DFT results

aqueous conversion of [RuO2F(OH)2]⁻ (trigonal bipyramidal, singlet) to [RuO2F(OH)2]⁻ (trigonal bipyramidal, triplet)
functional: PBE0-D3(BJ)/SMD//B3LYP-D4 with no outer waters
remark: not checked against measurements; a closed shell was kept, though an open one is lower
standard Gibbs energy change at 25 °C: -8.7 kJ/mol

the aqueous conversion of [Ce(OH)2(H2O)5]⁺ (distorted capped trigonal prismatic, doublet) to [Ce(OH)2(H2O)3]⁺ (square pyramidal, doublet), balanced by liquid water
functional: ωB97M-V/SMD//B3LYP-D4 with no outer waters
remark: not checked against measurements
standard Gibbs energy change at 25 °C: 2.0 kJ/mol

aqueous conversion of [In(C5H10NO2S)(H2O)4]²⁺ (pentagonal bipyramidal, singlet, ligand bound by 1 amine N, 1 carboxyl O and 1 thioether S) to [In(C5H11NO2S)(OH)(H2O)4]²⁺ (octahedral, singlet, ligand bound by 1 carboxyl O, protonated at amine N), balanced by liquid water; ligand, in any protonation state: L-methioninate
functional: r2SCAN-D4/SMD//B3LYP-D4 with no outer waters
remark: not checked against measurements
standard Gibbs energy change at 25 °C: 1.4 kJ/mol

the aqueous conversion of [Ge(C3H3O4)(OH)3(H2O)] (trigonal bipyramidal, singlet, ligand bound by 1 carboxyl O, protonated at carboxyl O) to [Ge(C3H2O4)(OH)2(H2O)] (trigonal bipyramidal, singlet, ligand bound by 2 carboxyl O), balanced by liquid water; ligand, in any protonation state: malonate
functional: ωB97M-V/SMD//B3LYP-D4 with 12 explicit outer waters and a learned potential's vibrations
remark: not checked against measurements; unsure by about 10 kJ/mol
standard Gibbs energy change at 25 °C: 15.0 kJ/mol

aqueous conversion of [LaF4(H2O)3]⁻ (distorted pentagonal bipyramidal, singlet) to [LaF4(H2O)]⁻ (trigonal bipyramidal, singlet), stoichiometry completed with H₂O(l)
functional: LC-ωPBE-D3(BJ)/SMD//B3LYP-D4 with no outer waters
remark: not checked against measurements
standard Gibbs energy change at 25 °C: -21.6 kJ/mol

the aqueous conversion of [Sn(C2H4O7P2)(H2O)2]²⁻ (distorted seesaw, singlet, ligand bound by 2 phosphoryl O, protonated at alcohol O) to [Sn(C2H4O7P2)]²⁻ (trigonal pyramidal, singlet, ligand bound by 1 alcohol O and 2 phosphoryl O, protonated at phosphoryl O), balanced by liquid water; ligand, in any protonation state: 1-hydroxyethane-1,1-diphosphonate
functional: r2SCAN-D4/SMD//B3LYP-D4 with no outer waters
remark: not checked against measurements
standard Gibbs energy change at 25 °C: -10.3 kJ/mol

aqueous conversion of [Sn(OH)(H2O)3]⁺ (distorted seesaw, singlet) to [Sn(OH)(H2O)2]⁺ (trigonal pyramidal, singlet), stoichiometry completed with H₂O(l)
functional: ωB97M-V/SMD//B3LYP-D4 with no outer waters
remark: not checked against measurements
standard Gibbs energy change at 25 °C: 0.7 kJ/mol

aqueous conversion of [Cu(C2H3N3)(H2O)5]²⁺ (octahedral, doublet, ligand bound by 1 ring N, protonated at ring N) to [Cu(C2H3N3)(H2O)3]²⁺ (square planar, doublet, ligand bound by 1 ring N, protonated at ring N), balanced by liquid water; ligand, in any protonation state: 1,2,3-triazole
functional: PBE0-D3(BJ)/SMD//B3LYP-D4 with no outer waters
remark: not checked against measurements
standard Gibbs energy change at 25 °C: 22.9 kJ/mol

aqueous conversion of [Ni(C2H3O3)(H2O)4]⁺ (octahedral, triplet, ligand bound by 1 alcohol OH and 1 carboxyl O, protonated at coordinated alcohol O) to [Ni(C2H3O3)(H2O)5]⁺ (octahedral, triplet, ligand bound by 1 carboxyl O, protonated at alcohol O), balanced by liquid water; ligand, in any protonation state: glycolate
functional: ωB97M-V/SMD//B3LYP-D4 with 12 explicit outer waters and a learned potential's vibrations
remark: not checked against measurements; unsure by about 10 kJ/mol
standard Gibbs energy change at 25 °C: 17.0 kJ/mol

coordination change from octahedral [GaF4(H2O)2]⁻ to trigonal bipyramidal [GaF4(H2O)]⁻ in aqueous medium (spin multiplicity 1 for both), stoichiometry completed with H₂O(l)
functional: r2SCAN-D4/SMD//B3LYP-D4 with no outer waters
remark: not checked against measurements
standard Gibbs energy change at 25 °C: -1.6 kJ/mol

aqueous conversion of [MoF4(H2O)2] (octahedral, triplet) to [MoF4(H2O)2] (octahedral, singlet)
functional: r2SCAN-D4/SMD//B3LYP-D4 with no outer waters
remark: not checked against measurements; a structure keeps a stray imaginary mode
standard Gibbs energy change at 25 °C: 96.0 kJ/mol

aqueous conversion of [BiF3(H2O)2] (distorted square pyramidal, singlet) to [BiF3(H2O)] (seesaw, singlet), stoichiometry completed with H₂O(l)
functional: PBE0-D3(BJ)/SMD//B3LYP-D4 with no outer waters
remark: not checked against measurements
standard Gibbs energy change at 25 °C: -2.5 kJ/mol

the aqueous conversion of [In(HP2O7)(OH)(H2O)3]⁻ (octahedral, singlet, ligand bound by 2 phosphoryl O, protonated at phosphoryl O) to [In(H2P2O7)(OH)2(H2O)2]⁻ (octahedral, singlet, ligand bound by 2 phosphoryl O, protonated at phosphoryl O ×2), balanced by liquid water; ligand, in any protonation state: pyrophosphate
functional: PBE0-D3(BJ)/SMD//B3LYP-D4 with no outer waters
remark: not checked against measurements
standard Gibbs energy change at 25 °C: -0.8 kJ/mol

aqueous conversion of [ZrF3(H2O)5]⁺ (distorted square antiprismatic, singlet) to [ZrF3(H2O)4]⁺ (capped trigonal prismatic, singlet), stoichiometry completed with H₂O(l)
functional: r2SCAN-D4/SMD//B3LYP-D4 with no outer waters
remark: not checked against measurements
standard Gibbs energy change at 25 °C: -7.5 kJ/mol

aqueous conversion of [Co(NO3)(H2O)5]²⁺ (octahedral, singlet, ligand bound by 1 O) to [Co(NO3)(H2O)5]²⁺ (pentagonal bipyramidal, quintet, ligand bound by 2 O), ligand, in any protonation state: nitrate
functional: PBE0-D3(BJ)/SMD//B3LYP-D4 with no outer waters
remark: not checked against measurements
standard Gibbs energy change at 25 °C: 8.1 kJ/mol

the aqueous conversion of [Zr(NO2)(OH)3(H2O)2] (distorted octahedral, singlet, ligand bound by 1 O) to [Zr(NO2)(OH)3(H2O)] (octahedral, singlet, ligand bound by 2 O), balanced by liquid water; ligand, in any protonation state: nitrite
functional: PBE0-D3(BJ)/SMD//B3LYP-D4 with no outer waters
remark: not checked against measurements
standard Gibbs energy change at 25 °C: -0.1 kJ/mol